fluorinated monoclinic HfO₂(1̄11) surface (18.3 F/nm²), surface O atom (bonded to 3 Hf; 3.3 Å below the adsorbate-free surface's top heavy atom; one of 2 alike) beside intact adsorbed Hf(NMe2)4, coverage 0.76 per nm² by r2SCAN+rVV10 (remark: the surface is metastable, as it has a lower form; a bond of the surface opens) => minimum O–Hf bond length 2.04 Å, longest O–Hf bond 2.15 Å